Simulation summary

HSE06 hybrid DFT run on near-interfacial oxygen vacancy in the GeO2/Ge(001) system, 3.5 Å into the amorphous GeO2 from interface 2, at a site bonded to 2 Ge (remark: one site in one model; one charge is only metastable; this method missed its lab check; includes rebonding) finished: ε_vert(-1→0) − EV(Ge) = -0.03 eV, structural relaxation energy after vertical charging, q = -1 to q = 0 = 0.98 eV, offset ΔQ of the potential energy minima in the configuration coordinate diagram, 0/-1 = 10.0 amu^½ Å
HSE06 hybrid DFT run on threefold-coordinated Ge atom with one dangling bond and three Ge neighbours, near the interface between HfO2 and Ge(001), 0.6 Å into the Ge from interface 2, the lower (001) face of Ge against HfO2 (remark: one site in one model; one charge is only metastable; this method failed its lab check on Si and SiC) finished: ε_vert(0→-1) − EV(Ge) = 0.49 eV, structural relaxation energy after vertical charging, q = 0 to q = -1 = 0.52 eV, offset ΔQ of the potential energy minima in the configuration coordinate diagram, 0/-1 = 5.4 amu^½ Å